Calculated properties

With DFT-r2SCAN, we obtain for the (001) surface plane of CsTl$_2$NbTe$_4$ (I-42m) (4.5 Å film) a surface energy of 0.12 J/m².